Within binary-encounter-Bethe (BEB) theory on Hartree-Fock orbitals with an ωB97M-V threshold, gaseous MnBr(CO)3 (name: bromotricarbonylmanganese) (remark: not checked against measurements; its ionization threshold is unsure) is found to have an electron-impact total ionization cross section (TICS) at 10 eV of 0.100 Å², an electron-impact total ionization cross section (TICS) at 12 eV of 0.792 Å², an electron-impact total ionization cross section (TICS) at 15 eV of 2.14 Å² and an electron-impact total ionization cross section (TICS) at 20 eV of 4.32 Å². Within binary-encounter-Bethe (BEB) theory on Hartree-Fock orbitals with an ωB97M-V threshold, gaseous RuMeCl2 (name: dichloro(methyl)ruthenium) (remark: not checked against measurements) is found to have an electron-impact total ionization cross section (TICS) at 10 eV of 0.0335 Å², an electron-impact total ionization cross section (TICS) at 12 eV of 0.230 Å², an electron-impact total ionization cross section (TICS) at 15 eV of 1.75 Å² and an electron-impact total ionization cross section (TICS) at 20 eV of 4.85 Å². Within binary-encounter-Bethe (BEB) theory on G0W0 levels//ωB97X-D3(BJ), gaseous Se(NH2)(NHtBu) (name: amido(tert-butylamido)selenium) (remark: not checked against measurements) is found to have an electron-impact total ionization cross section (TICS) at 10 eV of 0.480 Å², an electron-impact total ionization cross section (TICS) at 12 eV of 1.43 Å², an electron-impact total ionization cross section (TICS) at 15 eV of 3.72 Å², an electron-impact total ionization cross section (TICS) at 20 eV of 8.49 Å², an electron-impact total ionization cross section (TICS) at 30 eV of 15.3 Å² and an electron-impact total ionization cross section (TICS) at 50 eV of 20.6 Å². Within binary-encounter-Bethe (BEB) theory on G0W0 levels//ωB97X-D3(BJ), gaseous AlCl2(iPr-amd) (name: dichloro(N,N'-diisopropylacetamidinato)aluminium) (remark: not checked against measurements) is found to have an electron-impact total ionization cross section (TICS) at 10 eV of 0.185 Å², an electron-impact total ionization cross section (TICS) at 12 eV of 0.938 Å², an electron-impact total ionization cross section (TICS) at 15 eV of 4.62 Å², an electron-impact total ionization cross section (TICS) at 20 eV of 12.8 Å², an electron-impact total ionization cross section (TICS) at 30 eV of 24.5 Å² and an electron-impact total ionization cross section (TICS) at 50 eV of 33.9 Å². Within binary-encounter-Bethe (BEB) theory on G0W0 levels//ωB97X-D3(BJ), gaseous PCl2(SMe) (name: dichloro(methanethiolato)phosphine) (remark: not checked against measurements) is found to have an electron-impact total ionization cross section (TICS) at 10 eV of 0.0194 Å², an electron-impact total ionization cross section (TICS) at 12 eV of 0.765 Å², an electron-impact total ionization cross section (TICS) at 15 eV of 2.94 Å², an electron-impact total ionization cross section (TICS) at 20 eV of 7.14 Å², an electron-impact total ionization cross section (TICS) at 30 eV of 12.7 Å² and an electron-impact total ionization cross section (TICS) at 50 eV of 16.8 Å². gaseous GeMe3(NMe2) (name: (dimethylamino)trimethylgermane) was studied in binary-encounter-Bethe (BEB) theory on G0W0 levels//ωB97X-D3(BJ) (remark: not checked against measurements), where its electron-impact total ionization cross section (TICS) at 10 eV equals 0.328 Å², its electron-impact total ionization cross section (TICS) at 12 eV equals 1.07 Å², its electron-impact total ionization cross section (TICS) at 15 eV equals 3.14 Å², its electron-impact total ionization cross section (TICS) at 20 eV equals 8.34 Å², its electron-impact total ionization cross section (TICS) at 30 eV equals 15.6 Å² and its electron-impact total ionization cross section (TICS) at 50 eV equals 21.2 Å². gaseous AsI (name: arsenic monoiodide) was studied in binary-encounter-Bethe (BEB) theory on G0W0 levels//ωB97X-D3(BJ) (remark: not checked against measurements), where its electron-impact total ionization cross section (TICS) at 10 eV equals 0.351 Å², its electron-impact total ionization cross section (TICS) at 12 eV equals 1.45 Å², its electron-impact total ionization cross section (TICS) at 15 eV equals 3.53 Å², its electron-impact total ionization cross section (TICS) at 20 eV equals 6.05 Å², its electron-impact total ionization cross section (TICS) at 30 eV equals 8.82 Å² and its electron-impact total ionization cross section (TICS) at 50 eV equals 10.1 Å². Within binary-encounter-Bethe (BEB) theory on Hartree-Fock orbitals with an ωB97M-V threshold, gaseous SbCl3(NHMe2) (name: trichloro(dimethylamine)antimony) (remark: not checked against measurements) is found to have an electron-impact total ionization cross section (TICS) at 10 eV of 0.128 Å², an electron-impact total ionization cross section (TICS) at 12 eV of 0.582 Å², an electron-impact total ionization cross section (TICS) at 15 eV of 2.83 Å², an electron-impact total ionization cross section (TICS) at 20 eV of 7.69 Å², an electron-impact total ionization cross section (TICS) at 30 eV of 14.5 Å² and an electron-impact total ionization cross section (TICS) at 50 eV of 20.1 Å². gaseous InCl2(NH3) (name: amminedichloroindium) was studied in binary-encounter-Bethe (BEB) theory on G0W0 levels//ωB97X-D3(BJ) (remark: not checked against measurements), where its electron-impact total ionization cross section (TICS) at 10 eV equals 0.220 Å², its electron-impact total ionization cross section (TICS) at 12 eV equals 0.988 Å², its electron-impact total ionization cross section (TICS) at 15 eV equals 3.26 Å², its electron-impact total ionization cross section (TICS) at 20 eV equals 6.55 Å², its electron-impact total ionization cross section (TICS) at 30 eV equals 10.9 Å² and its electron-impact total ionization cross section (TICS) at 50 eV equals 14.3 Å². gaseous ZrPh(OMe)3 (name: trimethoxo(phenyl)zirconium) was studied in binary-encounter-Bethe (BEB) theory on Hartree-Fock orbitals with an ωB97M-V threshold (remark: not checked against measurements), where its electron-impact total ionization cross section (TICS) at 10 eV equals 0.645 Å², its electron-impact total ionization cross section (TICS) at 12 eV equals 1.68 Å², its electron-impact total ionization cross section (TICS) at 15 eV equals 4.44 Å², its electron-impact total ionization cross section (TICS) at 20 eV equals 10.2 Å², its electron-impact total ionization cross section (TICS) at 30 eV equals 19.3 Å² and its electron-impact total ionization cross section (TICS) at 50 eV equals 27.3 Å². Within binary-encounter-Bethe (BEB) theory on G0W0 levels//ωB97X-D3(BJ), gaseous InCl2(NMe2) (name: dichloro(dimethylamido)indium) (remark: not checked against measurements) is found to have an electron-impact total ionization cross section (TICS) at 10 eV of 0.172 Å², an electron-impact total ionization cross section (TICS) at 12 eV of 0.605 Å², an electron-impact total ionization cross section (TICS) at 15 eV of 2.83 Å², an electron-impact total ionization cross section (TICS) at 20 eV of 7.14 Å², an electron-impact total ionization cross section (TICS) at 30 eV of 13.1 Å² and an electron-impact total ionization cross section (TICS) at 50 eV of 18.0 Å². gaseous OsS (name: osmium monosulfide) was studied in binary-encounter-Bethe (BEB) theory on G0W0 levels//ωB97X-D3(BJ) (remark: not checked against measurements), where its electron-impact total ionization cross section (TICS) at 10 eV equals 0.500 Å², its electron-impact total ionization cross section (TICS) at 12 eV equals 1.58 Å², its electron-impact total ionization cross section (TICS) at 15 eV equals 3.58 Å², its electron-impact total ionization cross section (TICS) at 20 eV equals 6.13 Å², its electron-impact total ionization cross section (TICS) at 30 eV equals 9.07 Å² and its electron-impact total ionization cross section (TICS) at 50 eV equals 10.8 Å². gaseous RuH2F (name: fluorodihydridoruthenium) was studied in binary-encounter-Bethe (BEB) theory on Hartree-Fock orbitals with an ωB97M-V threshold (remark: not checked against measurements; a species has a lower, rearranged form), where its electron-impact total ionization cross section (TICS) at 10 eV equals 0.0235 Å², its electron-impact total ionization cross section (TICS) at 12 eV equals 0.128 Å², its electron-impact total ionization cross section (TICS) at 15 eV equals 0.755 Å² and its electron-impact total ionization cross section (TICS) at 20 eV equals 2.22 Å². gaseous SiMeBr2 (name: dibromo(methyl)silicon) was studied in binary-encounter-Bethe (BEB) theory on G0W0 levels//ωB97X-D3(BJ) (remark: not checked against measurements), where its electron-impact total ionization cross section (TICS) at 10 eV equals 0.193 Å², its electron-impact total ionization cross section (TICS) at 12 eV equals 0.907 Å², its electron-impact total ionization cross section (TICS) at 15 eV equals 3.19 Å², its electron-impact total ionization cross section (TICS) at 20 eV equals 7.06 Å², its electron-impact total ionization cross section (TICS) at 30 eV equals 11.8 Å² and its electron-impact total ionization cross section (TICS) at 50 eV equals 14.9 Å². Within binary-encounter-Bethe (BEB) theory on G0W0 levels//ωB97X-D3(BJ), gaseous MgCp(vinyl) (name: (cyclopentadienyl)(vinyl)magnesium) (remark: not checked against measurements) is found to have an electron-impact total ionization cross section (TICS) at 10 eV of 0.520 Å², an electron-impact total ionization cross section (TICS) at 12 eV of 1.93 Å², an electron-impact total ionization cross section (TICS) at 15 eV of 4.33 Å², an electron-impact total ionization cross section (TICS) at 20 eV of 8.79 Å², an electron-impact total ionization cross section (TICS) at 30 eV of 15.0 Å² and an electron-impact total ionization cross section (TICS) at 50 eV of 19.6 Å². Within binary-encounter-Bethe (BEB) theory on Hartree-Fock orbitals with an ωB97M-V threshold, gaseous NI2 (name: nitrogen diiodide) (remark: not checked against measurements; its ionization threshold is unsure) is found to have an electron-impact total ionization cross section (TICS) at 10 eV of 0.108 Å², an electron-impact total ionization cross section (TICS) at 12 eV of 1.23 Å² and an electron-impact total ionization cross section (TICS) at 15 eV of 3.22 Å².